First-principles data

| formula | symmetry | case | theory | remark | result |
|---|---|---|---|---|---|
| wolframite-type InVO4 | P2/c, monoclinic | point defect Al_In, 1 out of 4 | r2SCAN meta-GGA | - | substitution energy -2.83 eV |
| PbSnS2 | P21/c, monoclinic | isolated sheet, 2L | r²SCAN+rVV10 | - | ionization energy 4.54 eV |
| layered LiMoO2 | R-3m, rhombohedral | neutral point defect Li_Mo, supercell size: 28 atoms | r2SCAN meta-GGA | - | mean outward shift of the defect site's first shell of neighbours -0.098 Å; largest shift of a host atom 0.227 Å |
| Gd5Se2O10Br3 | C2/m, monoclinic | - | HISS | - | calculated widest gap near the Fermi level 5.505 eV; calculated gap between filled and empty levels 5.505 eV; largest spin moment on one atom 6.937 μB |
| Y3Pt2Ni | P21/m | - | r2SCAN meta-GGA | - | density of states within about 0.4 eV of the Fermi level 0.616 states/eV per atom |
| GdTl9Te6 | I4/m, tetragonal | - | DFT (PBEsol) | - | calculated widest gap near the Fermi level 0.229 eV; calculated gap between filled and empty levels 0.229 eV |
| PtNi4CuAl4 (010) | Amm2, orthorhombic | 5.7 Å thick layer | DFT (PBEsol) | - | work function 4.76 eV |
| ordered Si0.5Ge0.25Sn0.25 | P3m1, trigonal | neutral point defect v_Ge (next to 1 Si and 3 Sn), 36-atom cell, chemical potentials of the pure elements | MACE-MPA-0 (machine-learned potential) | - | formation energy 0.88 eV |
| AlPSiS | - | neutral point defect Si_Al in a sheet, 48-atom cell, chemical potentials of the pure elements | GAM | doubtful: it includes the strain energy of another functional's geometry | formation energy 1.84 eV |
| In7As5Sb2 | C2/m, monoclinic | point defect Sn_Sb, 1 out of 4 | rev-vdW-DF2 | - | density of states within about 0.4 eV of the Fermi level 0.500 states/eV per atom |
| Sc3Pt2Al | C2/m, monoclinic | point defect Ga_Al, 1 out of 6 | SG4 | - | density of states within about 0.4 eV of the Fermi level 0.626 states/eV per atom |
| ZnGaAsS (11-20) | R3m, rhombohedral | 9.8 Å thick layer | SG4 | - | ionization energy 5.27 eV |
| NiSn2 | I4/mcm, tetragonal | - | DFT (PBEsol) | - | density of states within about 0.4 eV of the Fermi level 0.456 states/eV per atom |
| Al5P4Sb | I-4 | (100) surface, 17.7 Å film | rev-vdW-DF2 | doubtful: it includes the strain energy of another functional's geometry | surface energy 1.47 J/m2 |
| Ga6N4PAs | P3m1, trigonal | neutral point defect v_N (site 2 of 4), 36-atom cell, chemical potentials of the pure elements | SevenNet-l3i5+D3(BJ) (machine-learned potential) | doubtful: it relaxed to a cell whose proportions differ from the given one's by over 8% | formation energy 4.27 eV |
| V5Cr4Zn (110) | P4/mmm, tetragonal | 8.2 Å thick layer | DFT (PBEsol) | - | density of states within about 0.2 eV of the Fermi level 1.016 states/eV per atom |
| FePt3 | P4/mmm, tetragonal | point defect Al_Pt (site 2 of 2), 1 out of 24 | r2SCAN meta-GGA | - | lattice constant a 3.913 Å; lattice constant c 3.816 Å; mean distance from the doped site to its 12 nearest neighbours 2.722 Å; change in volume per atom -0.286 % |
| Sc5Ag4In | P4/mmm | (110) surface, 4.8 Å film | r²SCAN+SOC | - | work function 3.71 eV |
| ZnHfN2 | P3m1, trigonal | point defect O_N (6-fold site), 1 out of 18 | r2SCAN meta-GGA | - | lattice constant a 3.246 Å; lattice constant c 5.302 Å; mean distance from the doped site to its 6 nearest neighbours 2.322 Å; change in volume per atom 0.417 % |
| AgH3NBr (010) | P21/m, monoclinic | 8.9 Å thick layer | rev-vdW-DF2 | doubtful: it includes the strain energy of another functional's geometry | surface energy 0.18 J/m2 |
| MgIn4Ga4 | I4/mmm | (001) surface, 7.1 Å film | PET-OMat-S (machine-learned potential) | - | surface energy 0.37 J/m2 |
| Ti2TaNbC4 | I4/mmm | P substituting for C (next to 2 Nb, 2 Ta and 2 Ti), 1 in 16 | r2SCAN meta-GGA | - | substitution energy 1.92 eV |
| Ti4InC2P | P-6m2, hexagonal | - | r2SCAN meta-GGA | - | lattice constant a 3.159 Å; lattice constant c 12.80 Å; density 5.421 g/cm³; mean distance to the nearest neighbour 2.296 Å; shortest distance between two atoms 2.120 Å |
| Zn8S4Se3Te | Pmm2, orthorhombic | neutral point defect v_Se (site 2 of 2), 32-atom cell, chemical potentials of the pure elements | OFR2 | doubtful: it includes the strain energy of another functional's geometry | formation energy 3.69 eV |